Antimony atoms randomly occupying aluminum lattice sites in Al in Fm-3m (defect-to-lattice-site ratio 2.9:100) was studied in DFT (PBEsol), where its shortest distance from Sb to the nearest Sb equals 3.15 Å, its shortest distance from Sb to the nearest Al equals 2.83 Å and its shortest distance from Al to the nearest Al equals 2.73 Å.